Simulation summary

MgMnF$_{4}$ in P2$_{1}$/c, Cl substitutional on F (next to 1 Mg and 2 Mn), 1/24 substitution by LDA -> calculated max. energy gap near E$_{F}$ 2.472 eV, calculated energy gap between occupied and unoccupied states 2.472 eV
Pb$_{4}$SnS$_{4}$Se in C2/m, neutral O interstitial, 30 atoms per supercell by HSE (remark: doubtful: the cells may differ in a second way, such as a distortion that only some of them made, so their differences needn't come from the stated change) -> calculated max. energy gap near E$_{F}$ 0.625 eV, calculated energy gap between occupied and unoccupied states 0.625 eV